Compound; Space group; Method; Remark; Mixing energy relative to ScZrIn and ScTiIn in the P63/mmc structure [meV atom⁻¹]
ordered ScZr0.5Ti0.5In; P-3m1, #164; r²SCAN; doubtful: the reference from which the result counts may be unsound; -17.48